Calculated properties

GeS₂ in the amorphous state, reaction Ge-S + HF → Ge-F + H-S of one molecule with one Ge-S bond, at one 2.14 Å bond picked for a low product, with the attacked Ge bonded to 3 S, and the leaving S to 2 Ge at an angle of 100° to the bond, before the molecule comes
functional: r²SCAN+rVV10
remark: a learned potential made the glass
partial charge of the attacked germanium from Bader analysis: 1.31 e
Bader charge on the leaving S atom: -0.66 e